First-principles data

formula, space group, functional, harmonic average of the effective mass of holes over crystal directions [m_0], optical transition energy (median) [eV]
monoclinic Mo₂BiYN₆, C2/c, mBJ, 1.095, 4.912